Computed values

Q: What does PBE0-D3(BJ)//ωB97X-D3(BJ) give for the gas-phase dissociative electron attachment e⁻ + GeHMe2 → GeHMe + CH3⁻ (remark: not checked against measurements)?
A: The thermochemical threshold at 0 K is 2.26 eV.

Q: What does PBE0-D3(BJ)//ωB97X-D3(BJ) give for the gas-phase dissociative ionization e⁻ + Si(iPr)F2 → Si(iPr)F + F⁺ + 2 e⁻ (remark: not checked against measurements)?
A: The thermochemical threshold at 0 K is 22.68 eV.

Q: What does ωB97M-V//ωB97X-D3(BJ) give for the gas-phase dissociative ionization e⁻ + GeH2(NMe2)2 → GeH(NMe2)2 + H⁺ + 2 e⁻ (remark: not checked against measurements)?
A: The thermochemical threshold at 0 K is 16.85 eV.

Q: What does PBE0-D3(BJ)//ωB97X-D3(BJ) give for dissociative electron ionisation of an isolated Pd(OH)$_{2}$ molecule into Pd(OH)⁺, neutral OH and 2 outgoing electrons (remark: not checked against measurements)?
A: The thermochemical threshold at 0 K is 11.37 eV.

Task: estimate the r²SCAN-D4//ωB97X-D3(BJ) result for the gas-phase dissociative electron attachment e⁻ + MoCp(NO) → Mo(NO) + Cp⁻ (remark: not checked against measurements; a ground state's spin is unsure).
Answer: thermochemical threshold at 0 K 1.72 eV

Task: estimate the ωB97M-V//ωB97X-D3(BJ) result for the gas-phase ion-pair formation e⁻ + Ti(OiPr)4 → Ti(OiPr)3⁺ + OiPr⁻ + e⁻ (remark: not checked against measurements).
Answer: thermochemical threshold at 0 K 8.75 eV

Task: estimate the CCSD(T)//ωB97X-D3(BJ) result for dissociative electron attachment to gas-phase ClF$_{3}$ yielding ClF$_{2}$⁻ + F (remark: not checked against measurements).
Answer: thermochemical threshold at 0 K -2.79 eV

Q: What does B2GP-PLYP-D3(BJ)//ωB97X-D3(BJ) give for Cl⁺ fragment ion production via e⁻ + WF$_{2}$Cl$_{4}$ → WF$_{2}$Cl$_{3}$ + Cl⁺ + 2e⁻ in the gas phase (remark: not checked against measurements)?
A: The thermochemical threshold at 0 K is 15.43 eV.

Task: estimate the r²SCAN-D4//ωB97X-D3(BJ) result for the BH + F⁻ channel of DEA to gaseous BHF (remark: not checked against measurements).
Answer: thermochemical threshold at 0 K 3.52 eV

Task: estimate the PBE0-D3(BJ)//ωB97X-D3(BJ) result for gas-phase OH⁺ formation via e⁻ + HOCH$_{2}$CH$_{2}$OH → CH$_{2}$CH$_{2}$OH + OH⁺ + 2e⁻ (parent molecule: ethylene glycol).
Answer: thermochemical threshold at 0 K 16.88 eV

Task: estimate the r²SCAN-D4//ωB97X-D3(BJ) result for the gas-phase dissociative ionization e⁻ + InMe(NMe2) → InMe + NMe2⁺ + 2 e⁻ (remark: not checked against measurements; a ground state's spin is unsure; the ion is taken intact, though it has a lower isomer).
Answer: thermochemical threshold at 0 K 9.67 eV

Q: What does ωB97M-V//ωB97X-D3(BJ) give for the dissociative (e,2e) reaction of gas-phase AlCl2Br leading to neutral AlClBr and the Cl⁺ ion (remark: not checked against measurements)?
A: The thermochemical threshold at 0 K is 17.96 eV.